DFT results

oxygen vacancy (V_O) close to the interface of SnO(001) with amorphous Al$_{2}$O$_{3}$, 2.7 Å into the SnO from interface 1 by HSE06+D3(BJ) (remark: one site in one model; one charge is only metastable; includes a wider rearrangement of the stack; an unsure charge correction; this method missed its lab check) -> E$_{t}$ − E$_{v}$ (+2/+1), SnO 1.15 eV, E$_{t}$ − E$_{v}$ (+1/0), SnO 1.78 eV
pristine β-Si$_{3}$N$_{4}$(0001), O atom (in OH; bonded to H, and to Si of the surface; donating an H bond to N) of reacted HCOOH (split into OH (on Si) and CHO (on N and Si)), coverage 0.67 per nm² by r2SCAN ΔSCF on r2SCAN+rVV10 geometries (remark: not checked against measurements; the surface is metastable, as it has a lower form; other products may be lower) -> XPS chemical shift of O 1s vs. O bonded to H and C in the free HCOOH molecule -3.27 eV, initial-state O 1s core-level shift vs. O bonded to H and C in gas-phase HCOOH -1.29 eV, core-hole screening contribution to the O 1s binding-energy shift relative to O bonded to H and C in gaseous HCOOH -1.98 eV
a Si vacancy near the interface of SiO2 on Si0.75Ge0.25(001) strained to Si, 7.8 Å into the Si0.75Ge0.25 from interface 1, at a site bonded to 1 Ge + 3 Si by HSE06 (remark: one site in one model; one charge is only metastable; this method missed its lab check) -> E$_{t}$ − E$_{v}$ (+2/+1), Si$_{0.75}$Ge$_{0.25}$ -0.39 eV, E$_{C}$ − E$_{t}$ (+2/+1, Si$_{0.75}$Ge$_{0.25}$) 1.31 eV, +2/+1 CTL referenced to the VBM of amorphous SiO$_{2}$ 3.32 eV, E$_{c}$ − E(+2/+1), amorphous SiO$_{2}$ 4.15 eV, E$_{t}$ − E$_{v}$ (+1/0), Si$_{0.75}$Ge$_{0.25}$ -0.16 eV, E$_{C}$ − E$_{t}$ (+1/0, Si$_{0.75}$Ge$_{0.25}$) 1.07 eV
gaseous Y(bipy)(C6H9O2)3 (C6H9O2 has SMILES CCC(=O)C=C(C)[O-]), from the crystal with space group P21/c, 4 formula units per primitive cell, hypothetical packing copied from the Er analogue by r2SCAN on an unrelaxed geometry taken from a crystal -> energy gap E(S = 1) − E(S = 0) 283 kJ/mol